Computed values

Formula & Space group & Case & Method & Remark & Result \\
\hline
CdMg$_4$Te$_5$ & Cm & neutral V$_{\mathrm{Mg}}$ center (site 4 of 4), relative to the pure elements, supercell of 30 atoms & SOGGA & - & energy of formation 3.75 eV \\
AuRu$_2$Sc$_3$ & P4/mmm & - & optB88-vdW & doubtful: it includes the strain energy of another functional's geometry & formation enthalpy -0.79 eV per atom \\